r2SCAN gives Sc4Bi3Te in Cmmm a formation energy from the elements of -0.96 eV per atom.
r2SCAN predicts that V4SiSb2 in I4/mcm has a formation energy from the elements of -0.40 eV per atom.
r2SCAN gives MgZn4O5 in Cmc21 a formation energy from the elements of -1.89 eV per atom.
optB86b-vdW predicts that trigonal PdTeSe in P-3m1 has a formation energy from the elements of -0.30 eV per atom.
r2SCAN+rVV10 gives tetragonal PbSn4Te5 in I4/mmm a formation energy from the elements of -0.32 eV per atom.
r2SCAN predicts that monoclinic Fe3Sn4 in C2/m has a formation energy from the elements of 0.12 eV per atom.
r2SCAN+rVV10 gives monoclinic SOF2 in P21/c a formation energy from the elements of -1.65 eV per atom.
r2SCAN predicts that hexagonal Mo15S19 in P63/m has a formation energy from the elements of -0.75 eV per atom.
LDA predicts that monoclinic Nb10C7 in C2/m has a formation energy from the elements of -0.60 eV per atom.
r2SCAN gives trigonal Mg3Au in P-3c1 a formation energy from the elements of -0.43 eV per atom.
vdW-DF3-opt2 predicts that Sr2Sc2Sn2O in I4/mmm has a formation energy from the elements of -1.49 eV per atom.
r2SCAN+rVV10 predicts that hexagonal TiP in P63/mmc has a formation energy from the elements of -1.33 eV per atom. When it is measured, the formation enthalpy is -283 kJ/mol (hexagonal, 298 K).
r2SCAN+rVV10 predicts that tetragonal Cu16Cd8Sn7GeTe32 in I-42m has a formation energy from the elements of -0.24 eV per atom.
r2SCAN predicts that tetragonal BaCu2GeS4 in I-42m has a formation energy from the elements of -0.91 eV per atom.
r2SCAN gives Cu2SiSeS2 in Imm2 a formation energy from the elements of -0.49 eV per atom.
r2SCAN predicts that monoclinic Sc5HfN6 in C2/m has a formation energy from the elements of -2.20 eV per atom.